Computed values

| Crystal | Symmetry | System | Functional | Remark | Result |
|---|---|---|---|---|---|
| gaseous GaH2(OSiMe3) | - | name: dihydrido(trimethylsiloxo)gallium | ωB97M-V without VV10//ωB97X-D3(BJ) | - | permanent electric dipole moment 0.86 D |
| shorted KNbO3 FeCAP (P4mm phase, (001) orientation) with MoO2-terminated SrMoO3(001) on both sides | - | monodomain ferroelectric of 17 cation planes with KO terminations, cubic-perovskite-type SrMoO3 epitaxially strained to it, atomically sharp interfaces | TASK on r2SCAN+rVV10 geometries | the same calculation in HSE06 missed its lab check; sensitive to the k-mesh; carriers spilled into the film in r2SCAN+rVV10, so barriers and fields reflect a pinned band edge, not the interface | Φ_n (P pointing away from the interface) 0.11 eV; n-type SBH (polarization into the interface) -0.45 eV; φ_Bp at the interface where P points from the electrode into the film 2.33 eV; hole injection barrier at the electrode to which the polarization points 2.89 eV |
| zinc-blende GaAs | F-43m | interstitial Ru | DD-RSH-CAM | a lower state may be missing; spin-orbit coupling matters here, and is left out; less sure for a partly filled d or f shell; this method missed its lab check | transition level ε(0/+1) measured from the VBM 0.51 eV; transition level ε(0/+1) measured down from the CBM 1.06 eV |
| one F atom replacing one O atom in amorphous In-Zn oxide (In:Zn atomic ratio 1:3) | - | at the oxygen position bound to zinc at 1.98, 2.03 and 2.04 Å and to indium at 2.06 Å before defect formation | HSE06 hybrid DFT | a learned potential made the glass; not checked against measurements; one site in one model | reaction energy ΔE for V_O (charge 0) + ½F2 → filled site (charge +1) with E_F at the conduction band minimum (negative if favourable) -4.59 eV; reaction energy ΔE for V_O (charge +2) + ½F2 → filled site (charge +1) with E_F at the conduction band minimum (negative if favourable) -3.95 eV |